Computed values

cubic Laves phase yttrium dialuminide was studied in r2SCAN, where its ρ(300 K) equals 28.5 micro-ohm cm.
RbClF₆ in R-3 was studied in r²SCAN+rVV10, where its heat of formation equals -1.34 eV atom⁻¹.